the aqueous cleavage of the Si-N bond of SiF3-N(SiH3)2 (a cluster model of silicon nitride) by two HF, 3 further explicit waters, etchant at 1 mol/L, its parts already together, associative path
functional: LC-ωPBE-D3(BJ)/SMD//B3LYP-D4
remark: this method missed its lab check
ΔG(separated reactants → reactant complex) at 25 °C: 30.2 kJ/mol
Gibbs activation energy ΔG‡ of TS1 measured from the separate reactants (2 H transfers with formation of the Si-F bond, 25 °C): 42.6 kJ/mol
free-energy difference at 25 °C (first intermediate, an adduct, minus separated reactants): 9.4 kJ/mol
TS2 free energy referenced to the free reactants (H-transfer step, T = 25 °C): 23.0 kJ/mol
Gibbs free energy change from the separated reactants to the second intermediate, an adduct, at 25 °C: 11.3 kJ/mol
free energy of the Si–O bond-forming transition state TS3 relative to the isolated reactants at 25 °C: 23.0 kJ/mol

HCHO* dissociation to CH2* + O* on the IrAl(110) surface exposing both Al and Ir
functional: rev-vdW-DF2
C-O bond length in the transition state (breaking bond): 1.94 angstrom
magnitude of the TS imaginary frequency with the slab atoms held fixed: 368 cm^-1
net Bader charge on the adsorbate in the activated complex: -1.36 e
zero-point vibrational energy correction to the forward reaction barrier: -0.07 eV